First-principles data

- Rh2CoPb intermetallic (No. 139): GGA-PBEsol elastic constant C12 164.6 GPa, elastic constant C13 174.7 GPa, elastic constant C33 262.4 GPa, elastic constant C44 87.33 GPa, largest spin moment on one atom 1.756 μB, Poisson's ratio (Hill average) 0.360
- ordered Ge1.5Si1.5N4 (No. 146): GLLB-SC (remark: doubtful) hole mass (harmonic mean over directions) 1.789 m_e
- ordered Ba1.5Ca0.5Ti2O5 (No. 139): r²SCAN+SOC net moment 0.04 μB per atom
- LaPd4Al intermetallic (No. 65): PET-OMat-S (machine-learned potential) energy of formation -0.87 eV per atom